Computed values

- unpassivated MgO(100) surface, top Mg atom (originally bonded to 5 O) carrying 2 Cl and 2 N2H4 (the surface has 2 H on its O atoms), A = 1.41 nm² per surface cell: r2SCAN+rVV10 (remark: a state may be metastable) Bader partial charge on the magnesium atom 1.73 e, combined Bader charge of the ligands -1.85 e, outward displacement of the Mg atom 2.14 Å, shortest Mg–surface bond length 1.97 Å, Nb(Mg–surface), remaining 1
- (110)-oriented MgF2 surface, top Mg atom (originally bonded to 5 F) carrying 2 OiPr (the surface has 2 F fewer), A = 1.58 nm² per surface cell: r2SCAN+rVV10 (remark: a state may be metastable) Bader partial charge on the magnesium atom 1.78 e, combined Bader charge of the ligands -1.68 e, outward displacement of the Mg atom 0.09 Å, shortest Mg–surface bond length 1.94 Å, Nb(Mg–surface), remaining 3